Relaxed structures from a DFT study of the reaction Fe(CO)5 → Fe(CO)4* + CO (neutral ligand's displacement) on α-cristobalite SiO2(101) with 4.9 single silanols per nm²

They can include metastable forms and reference structures, such as a clean host or a free molecule. Learned potentials proposed many of the starting structures, and made any amorphous part.

A slab (C4FeH16O68Si32), relaxed in r2SCAN+rVV10 with the first 40 atoms held:
121
Lattice="12.8567 0 0 -2.0524 12.6918 0 0 0 27.5" pbc="T T F"
H 7.08 2.814 6
H 3.353 5.987 6
H -0.375 9.16 6
H 8.755 12.333 6
H 1.73 0.184 6.474
H 10.859 3.357 6.474
H 7.132 6.53 6.474
H 3.405 9.703 6.474
O 5.86 1.102 7.332
O 2.133 4.275 7.332
O 11.262 7.448 7.332
O 7.535 10.621 7.332
Si 6.589 2.542 7.355
Si 2.862 5.715 7.355
Si -0.866 8.888 7.355
Si 8.264 12.061 7.355
Si 2.254 0.295 7.843
O 9.267 0.518 7.773
Si 11.383 3.467 7.843
O 5.539 3.691 7.773
Si 7.656 6.64 7.843
O 1.812 6.864 7.773
Si 3.929 9.813 7.843
O 10.941 10.037 7.773
O 0 2.816 7.898
O 9.129 5.989 7.898
O 5.402 9.162 7.898
O 1.675 12.335 7.898
Si 5.232 0.017 8.345
O 2.383 1.84 8.29
Si 1.505 3.19 8.345
O 11.512 5.013 8.29
Si 10.634 6.363 8.345
O 7.785 8.186 8.29
Si 6.907 9.536 8.345
O 4.058 11.358 8.29
O 7.806 2.577 8.414
O 4.078 5.75 8.414
O 0.351 8.923 8.414
O 9.481 12.096 8.414
Si 5.38 4.893 8.849
Si 10.78 11.241 8.85
Si 9.101 1.717 8.85
O 10.407 2.669 8.865
O 6.68 5.851 8.862
Si 1.651 8.062 8.851
O 2.949 9.024 8.864
O -0.771 12.193 8.865
O 5.234 0.662 9.824
O 1.545 3.815 9.831
O 10.64 7.001 9.828
O 6.938 10.186 9.819
O 8.87 1.124 10.334
O 5.207 4.315 10.345
O 1.47 7.465 10.343
O 10.594 10.684 10.355
O 5.468 8.529 11.218
Si 4.612 0.457 11.292
O 0.074 2.186 11.267
Si 0.891 3.584 11.284
O 9.253 5.337 11.301
Si 10.014 6.766 11.297
Si 6.27 9.934 11.26
O 1.794 11.718 11.325
O 3.592 1.652 11.647
O -0.114 4.805 11.604
O 5.254 11.143 11.601
O 9.004 7.975 11.656
Si 9.408 1.313 11.849
Si 5.722 4.548 11.864
Si 1.97 7.665 11.87
Si 11.082 10.894 11.882
O 10.878 0.665 11.991
O 7.176 3.898 12.101
O 3.446 7.065 12.107
O -0.3 10.266 12.095
O 9.552 2.875 12.22
O 5.858 6.117 12.214
O 2.084 9.242 12.215
O -1.644 12.451 12.297
O 5.804 0.485 12.381
Si 12.386 1.117 12.352
O 2.047 3.592 12.414
Si 8.723 4.254 12.393
O 11.204 6.798 12.391
Si 4.989 7.468 12.352
O 7.425 9.935 12.389
Si 1.245 10.604 12.351
Si 5.039 12.27 12.744
O 8.392 0.534 12.844
Si 3.405 2.794 12.786
O 4.654 3.82 12.833
Si -0.35 5.917 12.759
O 0.928 6.91 12.847
Si 8.767 9.121 12.781
O 10.039 10.122 12.841
O 12.511 1.847 13.8
O 5.202 8.146 13.818
O 8.892 4.84 13.892
O 1.458 11.181 13.885
H 2.36 11.452 14.122
O 3.25 2.073 14.229
H 9.791 4.953 14.224
O -0.685 5.184 14.171
H 6.076 8.038 14.214
O 8.441 8.497 14.239
O 4.622 11.557 14.151
H -0.335 4.295 14.299
H 5.015 10.701 14.354
H -0.127 1.291 14.555
H 9.185 8.162 14.753
H 3.75 2.432 14.964
O 11.203 8.289 15.278
C -0.796 9.067 15.295
O 2.385 7.98 15.539
C 1.658 8.86 15.516
Fe 0.484 10.227 15.523
C -0.734 11.526 15.575
O -1.532 12.352 15.633
C 1.061 10.709 17.114
O 1.344 10.945 18.203
